First-principles data

crystal	case	theory	remark	work function of the adsorbate-covered surface at 2.1 per nm² [eV]	work function of the adsorbate-covered surface at 4.3 per nm² [eV]
Al3Ti(110)-Al surface carrying an atomic N adlayer	periodic surface cell of 1.4 square nanometres	rev-vdW-DF2	lies above a mixture of thinner and denser layers in rev-vdW-DF2	4.24	4.28